compound & space group & case & method & remark & result \\
\hline
kieserite-type H$_{2}$MnSeO$_{5}$ & - & manganese-site bismuth, 1 of 4 replaced & HSE12s & not the ground state & calculated gap between filled and empty levels 2.032 eV; net spin moment of the cell 16 μB; largest spin moment on one atom 4.652 μB \\
stannite Cu$_{2}$ZnGeSe$_{4}$ & - & selenium-site arsenic, 1 of 16 replaced & PBEsol & - & calculated gap between filled and empty levels 0.000 eV \\
orthorhombic TlCuHfSe$_{3}$ & Cmcm & thallium-site cadmium, 25% Cd doping & HSE06 & - & calculated gap between filled and empty levels 0.338 eV; net spin moment of the cell 0.998 μB; largest spin moment on one atom 0.270 μB \\
TiMnRhSn & F-43m & Cd substituting for Mn, 1 in 8 & PBEsol & - & calculated gap between filled and empty levels 0.000 eV \\
trigonal CoS$_{2}$O$_{6}$F$_{2}$ & P-3 & neutral fluorine vacancy defect, supercell size: 33 atoms & HSE06 & - & calculated gap between filled and empty levels 2.555 eV; net spin moment of the cell 8 μB; largest spin moment on one atom 2.704 μB \\
TlCoB2O6 & R-3 & neutral O vacancy, 30-atom cell & HSE06 & - & calculated gap between filled and empty levels 0.549 eV; net spin moment of the cell 10 μB; largest spin moment on one atom 3.166 μB \\
monoclinic In$_{4}$Ga$_{3}$P$_{3}$As$_{4}$ & Cm & neutral phosphorus on the gallium site (site 1 of 3), supercell size: 42 atoms & vdW-DF-C09 & - & calculated gap between filled and empty levels 0.000 eV \\
hexagonal KCuS & P6$_{3}$/mmc & potassium-site silver, 1 of 8 replaced & PBEsol & - & calculated gap between filled and empty levels 0.114 eV \\